First-principles data

## O vacancy in amorphous In–Ga–Sn–O with a cation ratio In:Ga:Sn of 4:1:1
HSE06 results
remark: a learned potential made the glass; not checked against measurements; the RPA puts such levels lower in energy; leaves out sites that trap nothing; some of its traps are shallow in r2SCAN, and may ionise in a larger cell
SD of the (+2/0) CTL over sites: 0.48 eV
σ of ε(+2/0) over sites, after any downhill hop at each charge: 0.48 eV
σ_sites of the +2/0 transition level, both charges at a single site: 0.29 eV

## bilayer of SnSSe (S-Sn-Se from the bottom) on GaSe midway between AbbA BaC and AbbA CbA stacking, stacking written from the bottom layer up, anion sites capitalized, lattice mismatch fully accommodated by strain
rev-vdW-DF2 results
remark: not checked against measurements; sensitive to the choice of valence shells
energy difference from the AbbA BaC stacking order: 13.43 meV per unit cell
spacing of the atomic planes bounding the van der Waals gap: 3.160 Å

## indium gallium oxide (amorphous, 3 In per 1 Ga), Ga atom (bonded to 4 O at 1.82 to 1.95 Å), pristine structure from quench run 7
LAK on r2SCAN geometries results
remark: such values missed their lab check; a learned potential made the glass
C_Q (e²qQ/h) of ⁷¹Ga: 23.8 MHz

## gas-phase ion-pair formation e⁻ + Ti(C5Me5)H3 → TiH3⁻ + C5Me5⁺ + e⁻
ωB97M-V//ωB97X-D3(BJ) results
remark: not checked against measurements
reaction threshold energy from thermochemistry at 0 K: 9.43 eV

## hydroxylated Al2O3(0001) facet (alpha phase, bridge-site OH at 15.3 per nm²), etch step *Al + *OH + HF(g) + HF(g) → *Al-F + HF(g) + H2O(g) (HF turning OH into H2O, with a second HF as the proton's relay), surface area of 1.37 nm² per cell
r2SCAN+rVV10 results
remark: not checked against measurements
reaction energy from the separated reactants to the separated products, at the best site found: -0.74 eV

## proton dissociation step [La(C2H3O2)(H2O)8]^2+ <=> [La(C2H3O2)(OH)(H2O)7]^+ + H^+ in water, ligand, in any protonation state: acetate
PBE0-D3(BJ)/SMD//B3LYP-D4 with 12 explicit outer waters results
remark: the same calculation in ωB97M-V/SMD missed its lab check; the method's mean absolute error on like measurements is 2.2 log units
pK_a at 25 °C: 8.5

## amorphous Ga-Zn oxide (Ga:Zn = 1:2), Zn atom (bonded to 3 O; to 4 O without the defect; 2.36 Å from the defect) at an O vacancy holding two H (charge +2; as one H on metal and a hydroxyl; the missing O was bonded to 4 Zn; nearest metals Zn at 1.8 Å, Zn at 1.9 Å, Zn at 2.1 Å, Zn at 2.4 Å and Zn at 3.4 Å)
LAK on r2SCAN geometries results
remark: such values missed their lab check; a learned potential made the glass
⁶⁷Zn quadrupolar coupling constant C_Q: 47.0 MHz

## ZrO2 (polar orthorhombic, No. 29) doped with La and Nb on 6.25% and 6.25% of the cation sites respectively, (001) thin film, in-plane biaxial strain -2%, one Zr28La2Nb2O64 quasirandom supercell, homogeneous ferroelectric switching along the polar/spacer layer-exchange path
LDA results
remark: not checked against measurements
ferroelectric switching barrier: 22.7 meV per formula unit
energy difference between the reversed and initial states at fixed dopant positions: -2.5 meV per formula unit
half of the polarisation reversal 2P_s along the c-axis: 58.7 μC/cm2

## Si dangling bond (backed by two O and one Si) with added CH3 near the interface of SiO2 on Si(001) (model 2), 0.9 Å into the a-SiO2 from interface 1
r2SCAN results
remark: one site in one model; a nearby site is lower; a lower state of another sort isn't counted; the site was built around H, so may be tight; a lower structure may be missing; its depth differs with its charge; not checked against measurements
Eb (positive if bound) relative to an isolated CH3 radical at fixed charge 0: 3.43 eV

## SiO2(101) (α-cristobalite, 4.9 single silanols/nm²), band of the rock of CH3 bonded to N (mixed with the antisymmetric N-C stretch of CH3 bonded to N; the 3rd highest in wavenumber of 3 such; 2 modes per cell) at the reacting site after the step Hf-O-H* + Hf(NMe2)4 → Hf-O-Hf(NMe2)3* + HNMe2 (earlier: HfCl4 binds at O-H and loses Cl as HCl, then H2O replaces the grafted group's Cl with OH, releasing HCl (three times)), in-plane cell area of 1.6 nm²
r2SCAN+rVV10 results
remark: such values missed their lab check in r2SCAN+rVV10; the product may have lower forms
harmonic vibrational frequency of the band's lowest mode: 1068 1/cm
position of the band's highest-lying mode in the harmonic approximation: 1075 1/cm

## polar orthorhombic (Pca21) HfO2 with Y on 6.25% of the cation sites and compensating vacancies on 1.56% of the O sites, clamped to the polar phase's (111) plane at -3% biaxial strain, in its own lowest orientation, one quasi-random Hf30Y2O63 cell
r2SCAN+rVV10 results
mean qB(Y): 2.25 e
mean qB(Hf): 2.72 e
mean qB(O): -1.36 e

## 2H-aluminum nitride, complex formed by zirconium at the aluminum position and zinc at the aluminum position (Zr(Al)–Zn(Al)), charge -1, spin 1/2, about Cs symmetry, nucleus: N with 3 Al at 1.86 to 1.87 Å and 1 Zr at 2.26 Å, 2.26 Å from the atom with the most spin
r2SCAN on HSE06 geometries results
¹⁴N NQCC: 0.30 MHz
Voronoi spin population of the atom: 0.050 electrons

## HfC in Fm-3m, Ag migration by the vacancy mechanism, on C's site, paired with a vacancy of C
HSE06 on r2SCAN geometries results
remark: not checked against measurements; a hybrid on so coarse a k-mesh is unreliable in a metal; activation energies built on it missed their lab check
barrier to long-range 3D migration: 3.85 eV

## amorphous phase of In-Ga-Zn-O with 1:4:1 cation stoichiometry, O atom (neighbours Ga at 1.87 Å (which has 5 O), Ga at 1.92 Å (5 O), In at 2.10 Å (5 O)), pristine, quenched model 8, 1 eV broadening, energies calibrated against the measured ZnO peak
LAK with a full core hole on r2SCAN geometries results
remark: such values missed their lab check; a learned potential made the glass
O K-edge absorption onset at a cross section of 0.25 Mb: 532.60 eV
centroid energy of the O K-edge absorption spectrum between 528 and 548 eV: 538.70 eV
O K-edge NEXAFS peak position (1st of 2): 535.5 eV
E_peak (O K-edge XAS, 2nd of 2 peaks): 538.5 eV

## C14 Os2Y, (10-10)-oriented single crystal, current direction [-12-10], completely diffuse boundary scattering at the surfaces
PBEsol + a Boltzmann size-effect model results
remark: not checked against measurements; its bulk resistivity comes from a calculation that missed its lab check; the phonons aren't converged; the lattice has imaginary phonons at 295 K in one or more functionals; the mean free path is too short for Boltzmann transport to be reliable
295 K resistivity of a 5 nm-thick film: 99.2 uOhm cm
295 K resistivity of a 10 nm-thick film: 92.5 uOhm cm
295 K resistivity of a 20 nm-thick film: 89.4 uOhm cm

## extra carbon atom in an interstitial position near the SiO2/SiC(1-100) boundary (4H polytype), 1.2 Å into the amorphous SiO2 from interface 2, bonded to 1 C + 3 Si at charge +2, bonded to 4 Si at charge -2, Fermi level at the VBM of 4H-SiC, against graphite
r2SCAN results
remark: one site in one model; includes a wider rearrangement of the stack; the defect moves or rebonds away from this site; not converged with the cell's size; not checked against measurements
ΔHf (q = 0): 2.52 eV